r2SCAN predicts that tetragonal CaAuCuSi$_{2}$ (space group I-4m2, #119) (fixed CaNiCuSi$_{2}$ cell) has a calculated band gap E$_{g}$ of 0.00 eV.
PBEsol gives BaAuAl2Ge (space group I4mm) a V/N of 21.8 A^3/atom.